Crystal, Case, Functional, Remark, ¹¹⁵In quadrupole coupling C_Q (eQV_zz/h) [MHz]
low-density amorphous InGaZnO4 (5.53 g/cm³), "In atom (bonded to 5 O; to 6 O without the defect; 3.39 Å from the defect) at interstitial H (charge -1; as a hydroxyl; nearest metals Ga at 2.3 Å, Ga at 2.4 Å, Ga at 3.0 Å, Ga at 3.0 Å and Ga at 3.1 Å)", LAK on r2SCAN geometries, "such values missed their lab check, which had only other elements; a learned potential made the glass; metals trap two of the electrons, and in HSE06 such forms are almost never as stable as charge +1; includes a lasting rearrangement of the glass", -114